Computed values

Task: estimate the DFT-PBEsol result for ordered In0.2Ga0.6Al0.2As0.4Sb0.6 (Cm) (at 1.5 gigapascals).
Answer: theoretical min. direct gap 0.233 eV